Simulation summary

GaAlP2 (No. 156), -2% (0001) biaxial strain by GFN1-xTB (tight binding) -> energy relative to the unstrained cell 8.939 meV/atom, mean in-plane stress, positive in tension -3.410 GPa
B2NAs (P-4m2), -2% biaxial strain in the (001) plane by GFN1-xTB (tight binding) -> energy relative to the unstrained cell 11.17 meV/atom, mean in-plane stress, positive in tension -9.677 GPa
LiC (No. 71), +0.8% (001) biaxial strain by LDA -> energy relative to the unstrained cell 0.253 meV/atom, mean in-plane stress, positive in tension 1.089 GPa
TiSiC2 (No. 156), +1% strain applied along the [1-100] axis by r²SCAN -> energy relative to the unstrained cell 0.971 meV/atom, uniaxial stress, positive in tension 2.730 GPa
GaBAs2 (No. 115), +2.4% equibiaxial strain in (001), other strain components zero by PBEsol -> energy relative to the unstrained cell 12.42 meV/atom, mean in-plane stress, positive in tension 4.750 GPa
antifluorite Mg2Si, +3% strain applied along the [001] axis by WC -> energy relative to the unstrained cell 6.738 meV/atom, uniaxial stress, positive in tension 3.317 GPa
CaC2-I (No. 139), -3% strain applied along the [110] axis by PW91 -> energy relative to the unstrained cell 5.100 meV/atom, uniaxial stress, positive in tension -3.389 GPa
fluorite-type SrCl2, +2% (001) biaxial strain by PBEsol -> energy relative to the unstrained cell 3.997 meV/atom, mean in-plane stress, positive in tension 1.562 GPa
Ba2NH (R-3m), +0.5% biaxial strain in the (0001) plane by RPBE -> energy relative to the unstrained cell 0.339 meV/atom, mean in-plane stress, positive in tension 0.416 GPa
diamond (C), -0.8% (001) biaxial strain by GFN1-xTB (tight binding) -> energy relative to the unstrained cell 2.718 meV/atom, mean in-plane stress, positive in tension -9.887 GPa
Zn2STe (P3m1), -3% biaxial strain in the (0001) plane by MACE-MPA-0+D3(BJ) (machine-learned potential) -> energy relative to the unstrained cell 15.19 meV/atom, mean in-plane stress, positive in tension -3.542 GPa
ScInN2 (No. 115), +1% (001) biaxial strain by LDA -> energy relative to the unstrained cell 1.175 meV/atom, mean in-plane stress, positive in tension 1.281 GPa
CuAu-ordered GaAlAs2 (P-4m2), +1.2% biaxial strain in the (110) plane by GFN1-xTB (tight binding) -> energy relative to the unstrained cell 1.617 meV/atom, mean in-plane stress, positive in tension 0.925 GPa
tetragonal BaO2 (No. 139), +2.4% equibiaxial strain in (001), other strain components zero by PBEsol -> energy relative to the unstrained cell 9.997 meV/atom, mean in-plane stress, positive in tension 4.259 GPa
2H-SiGe, +2.4% (0001) biaxial strain by GFN1-xTB (tight binding) -> energy relative to the unstrained cell 12.81 meV/atom, mean in-plane stress, positive in tension 3.514 GPa
LiF (No. 225), +1% strain applied along the [001] axis by r²SCAN -> energy relative to the unstrained cell 0.108 meV/atom, uniaxial stress, positive in tension 1.351 GPa
ceria (CeO2) (No. 225), -1% (001) biaxial strain by r²SCAN -> energy relative to the unstrained cell 3.953 meV/atom, mean in-plane stress, positive in tension -4.183 GPa
body-centered cubic Mo, strained +3% in shear between [001] and [110] by PBE (remark: doubtful) -> energy relative to the unstrained cell 4.824 meV/atom
β-LiAl, +1% (001) biaxial strain by PET-OMat-S (machine-learned potential) -> energy relative to the unstrained cell 0.592 meV/atom, mean in-plane stress, positive in tension 0.622 GPa
ZnGeN2 (No. 166), +1% equibiaxial strain in (0001), other strain components zero by PBE+U -> energy relative to the unstrained cell 3.059 meV/atom, mean in-plane stress, positive in tension 5.143 GPa
rock-salt SrO (Fm-3m), +2.25% biaxial strain in the (001) plane, other dimensions held by rigid-ion Morse (force field) -> energy relative to the unstrained cell 9.726 meV/atom, mean in-plane stress, positive in tension 3.788 GPa
Al3BN2P2 (No. 115), +0.8% strain applied along the [001] axis by MACE-MPA-0+D3(BJ) (machine-learned potential) -> energy relative to the unstrained cell 0.306 meV/atom, uniaxial stress, positive in tension 0.992 GPa
α-Ta2C (No. 164), -3.6% (0001) biaxial strain by PET-MAD-S 1.6 (machine-learned potential) -> energy relative to the unstrained cell 52.36 meV/atom, mean in-plane stress, positive in tension -17.71 GPa
wurtzite ZnO (P63mc), +1% biaxial strain in the (0001) plane by Tersoff (force field) -> energy relative to the unstrained cell 1.620 meV/atom, mean in-plane stress, positive in tension 2.204 GPa